- (0001)-oriented α-Al2O3 with its surface hydroxylated to 15.3 bridging OH per nm², surface O atom (bonded to 2 Al, and to Si of the adsorbate; 0.1 Å above the adsorbate-free surface's top heavy atom; one of 2 alike) beside the adsorbed product of the step O-H* + O-Si(SiCl3)Cl2* → (O)2Si(SiCl3)Cl* + HCl (earlier: Si2Cl6 binds at O-H and loses Cl as HCl; SiCl3 = trichlorosilyl), adsorbed at an areal density of 0.73/nm²: PBEsol ΔSCF on r2SCAN+rVV10 geometries (remark: its lab check passed, but had no case like this; the product may have lower forms) core-level O 1s binding energy (from the vacuum level of the adsorbate-free surface, calibrated to one measured line) 535.12 eV, core-level O 1s binding-energy shift (relative to the substrate's own line) 0.78 eV
- surface-fluorinated monoclinic HfO2(001) bearing 7.6 bridging fluorine atoms per square nanometer, O atom (bonded to Ru, and to Hf of the surface) of intact adsorbed RuO4, adsorbed at an areal density of 0.95/nm²: r2SCAN ΔSCF on r2SCAN+rVV10 geometries (remark: its lab check passed, but had no case like this; one of several forms of this termination; the surface is metastable, as it has a lower form; less sure, as electrons probably drifted into a level that the hole pulls down) core-level O 1s binding energy (from the vacuum level of the adsorbate-free surface, calibrated to one measured line) 538.30 eV, core-level O 1s binding-energy shift (relative to the substrate's own line) 1.86 eV, final-state (screening) part of the O 1s shift (relative to the substrate's own line) -0.47 eV
- α-cristobalite SiO2(101) with 4.9 single silanols per nm², O atom (in a molecule with no bond to the surface; bonded to C and Ni; one of 4 alike) of intact adsorbed Ni(acac)2, coverage 0.61 per nm²: PBEsol ΔSCF on r2SCAN+rVV10 geometries (remark: its lab check passed, but had no case like this) core-level O 1s binding energy (from the vacuum level of the adsorbate-free surface, calibrated to one measured line) 538.03 eV, core-level O 1s binding-energy shift (relative to the substrate's own line) 0.09 eV
- orthorhombic Hf0.5Zr0.5O2 capacitor with TiN(111) electrodes and an excess of 5.6 oxygen atoms per nm², added O atom (bonded to 6 Ti at 2.22 to 2.25 Å; 3.5 Å into the electrode from the electrode's outer plane that the polarization points towards) at O on N's site (3.5 Å into the electrode from the electrode's outer plane that the polarization points towards) in a stack: r2SCAN ΔSCF (remark: atoms' shifts narrowly missed their lab check; one small model of the interface; the oxide has a head-to-head domain wall) core-level O 1s binding energy (from the Fermi level, calibrated to one measured line) 531.26 eV
- amorphous Ta2O5 with a surface OH density of 4.7 nm⁻², surface O atom (bonded to H and Ta, and to Ta of the adsorbate; level with the adsorbate-free surface's top heavy atom) beside the adsorbed product of the step O-H* + Ta(NMe2)5 → O-Ta(NMe2)4* + HNMe2, adsorbed at an areal density of 0.79/nm²: r2SCAN ΔSCF on r2SCAN+rVV10 geometries (remark: its lab check passed, but had no case like this; one small patch, and a learned potential made the glass; the surface is metastable, as it has a lower form; the product may have lower forms) core-level O 1s binding energy (from the vacuum level of the adsorbate-free surface, calibrated to one measured line) 536.64 eV, core-level O 1s binding-energy shift (relative to the substrate's own line) 1.40 eV, initial-state part of the O 1s shift (relative to the substrate's own line) 0.37 eV, final-state (screening) part of the O 1s shift (relative to the substrate's own line) 1.03 eV
- hydroxylated wurtzite ZnO(0001) (5.6 bridging OH/nm²), surface O atom (bonded to Zn, and to Ga of the adsorbate; accepting an H bond from O; 0.6 Å above the adsorbate-free surface's top heavy atom) beside the adsorbed product of the step O-H* + Ga(NMe2)3 → O-Ga(NMe2)2* + HNMe2, adsorbed at an areal density of 0.92/nm²: HSE06 ΔSCF on r2SCAN+rVV10 geometries (remark: its lab check passed, but had no case like this; the slab has an unscreened polarization field; the slab's own field lowers the top's lines by roughly 0.2 eV against the substrate's; the product may have lower forms) core-level O 1s binding energy (from the vacuum level of the adsorbate-free surface, calibrated to one measured line) 531.84 eV, core-level O 1s binding-energy shift (relative to the substrate's own line) -1.28 eV
- (-111)-oriented monoclinic ZrO2 with a hydroxylated surface holding 2.3 terminal OH, 2.3 bridged OH and 2.3 H2O per square nanometre, surface O atom (bonded to H and Zr, and to Ga of the adsorbate; level with the adsorbate-free surface's top heavy atom; one of 2 alike) beside the adsorbed product of the step O-H* + GaMe3 → O-GaMe2* + CH4, adsorbed at an areal density of 0.75/nm²: HSE06 ΔSCF on r2SCAN+rVV10 geometries (remark: its lab check passed, but had no case like this; the product may have lower forms) core-level O 1s binding energy (from the vacuum level of the adsorbate-free surface, calibrated to one measured line) 536.26 eV, core-level O 1s binding-energy shift (relative to the substrate's own line) 1.76 eV
- bare bixbyite In2O3(111), surface O atom (bonded to O and 2 In; 1.2 Å below the adsorbate-free surface's top heavy atom) beside reacted F2 (split into 2 × F (on In)), coverage 0.56 per nm²: PBEsol ΔSCF on r2SCAN+rVV10 geometries (remark: its lab check passed, but had no case like this; other products may be lower; less sure, as electrons probably drifted into a level that the hole pulls down) core-level O 1s binding energy (from the vacuum level of the adsorbate-free surface, calibrated to one measured line) 537.52 eV, core-level O 1s binding-energy shift (relative to the substrate's own line) 2.42 eV
- amorphous InGaZnO4 with a surface OH density of 6.9 nm⁻², surface O atom (bonded to Ga, and to Mo of the adsorbate; 1.3 Å below the adsorbate-free surface's top heavy atom; one of 2 alike) beside the adsorbed product of the step O-H* + O-MoF5* → (O)2MoF4* + HF (earlier: MoF6 binds at O-H and loses F as HF), adsorbed at an areal density of 0.86/nm²: r2SCAN ΔSCF on r2SCAN+rVV10 geometries (remark: its lab check passed, but had no case like this; one small patch, and a learned potential made the glass; the surface is metastable, as it has a lower form; the product may have lower forms; less sure, as electrons probably drifted into a level that the hole pulls down) core-level O 1s binding energy (from the vacuum level of the adsorbate-free surface, calibrated to one measured line) 536.37 eV, core-level O 1s binding-energy shift (relative to the substrate's own line) 1.82 eV, final-state (screening) part of the O 1s shift (relative to the substrate's own line) 0.15 eV
- bare W(110), O atom (bonded to C, and to W of the surface) of intact adsorbed benzaldehyde, coverage 0.88 per nm²: RPBE ΔSCF on r2SCAN+rVV10 geometries (remark: its lab check passed, but had no case like this) core-level O 1s binding energy (from the Fermi level, calibrated to one measured line) 531.07 eV
- hydroxylated (0001) surface of hexagonal La2O3 with 10.0 OH groups per nm², surface O atom (bonded to 3 La, and to Ta of the adsorbate; 0.2 Å below the adsorbate-free surface's top heavy atom) beside the adsorbed product of the step O-H* + O-Ta(NMe2)4* → (O)2Ta(NMe2)3* + HNMe2 (earlier: Ta(NMe2)5 binds at O-H and loses NMe2 as HNMe2), adsorbed at an areal density of 0.83/nm²: HSE06 ΔSCF on r2SCAN+rVV10 geometries (remark: its lab check passed, but had no case like this; one of several forms of this termination; the surface is metastable, as it has a lower form; the product may have lower forms; a little less sure, as it converged slowly) core-level O 1s binding energy (from the vacuum level of the adsorbate-free surface, calibrated to one measured line) 532.51 eV
- bare RuAl (110) substrate, O atom (bonded to C, and to Ru of the surface; one of 2 alike) of intact adsorbed dicobalt hexacarbonyl tert-butylacetylene, adsorbed at an areal density of 1.00/nm²: r2SCAN ΔSCF on r2SCAN+rVV10 geometries (remark: its lab check passed, but had no case like this; partly dissociated, with a bond stretched by over 18%; at best metastable, as a reacted form is lower) core-level O 1s binding energy (from the Fermi level, calibrated to one measured line) 530.78 eV